{"formula": "bismuth tungstate", "sg": "Aea2, orthorhombic", "case": "(110) surface", "xc": "HSE06, as a correction to r2SCAN", "remark": "a learned potential puts a cut that couldn't be used 0.12 J/m² lower", "electron affinity by HSE06 [eV]": 3.19, "ionisation energy by HSE06 [eV]": 6.74}
{"formula": "BaNd2NiO5", "sg": "Immm", "case": "(010) surface", "xc": "HSE06, as a correction to r2SCAN", "remark": "about 0.9 eV less on a face of like energy; 4f levels left out", "electron affinity by HSE06 [eV]": 2.47, "ionisation energy by HSE06 [eV]": 5.96}